[DSH] CaIn2O4 in #63: calculated energy gap = 4.23 eV [measured: CaIn2O4 (Pnma): band gap 3.2 eV (powder, approximate, RuO2-loaded photocatalyst)]
[HSE06 hybrid DFT] HfZrNiS4 in Cm, -1% biaxial strain in the (001) plane: calculated energy gap = 0.82 eV
[HSE06 hybrid DFT] Zr2MoSe3Te3 in P3m1: calculated energy gap = 0.00 eV
[HSE06 hybrid DFT] CaZn2AlSi in #44: calculated energy gap = 0.00 eV
[DFT (PBEsol)] MnFe2Ge3 in #65: calculated energy gap = 0.00 eV
[r2SCAN meta-GGA] NbRuAl in #63, on the lattice of ZrRuAl: calculated energy gap = 0.00 eV
[HSE12] Ta4CP2N in #164: calculated energy gap = 0.00 eV
[DFT-LDA] ordered Ta0.5Nb2.5V2 in #38: calculated energy gap = 0.00 eV
[HSE06 hybrid DFT] ordered SnSe0.25Te0.75 in #47: calculated energy gap = 0.00 eV
[DD-RSH-CAM] In3BP4 in P-4m2: calculated energy gap = 0.87 eV
[vdW-DF2] K2MgGeSeS3 in #8: calculated energy gap = 1.96 eV
[MS-B86bl] HfTaNbC3 in P-3m1: calculated energy gap = 0.00 eV
[vdW-DF3-opt2] ZrTa2Rh9 in #164: calculated energy gap = 0.00 eV
[HSE06 hybrid DFT] coesite (SiO2), +1% biaxial strain in the (010) plane: calculated energy gap = 7.55 eV [measured: unstrained SiO2 (amorphous): band gap 8.9 eV (approximate)]
[DFT-LDA] BaCu4As2 in #65, +2.4% biaxial strain in the (100) plane, other dimensions held: calculated energy gap = 0.00 eV
[GAM] NaLi2Ta3O6 in #8: calculated energy gap = 1.74 eV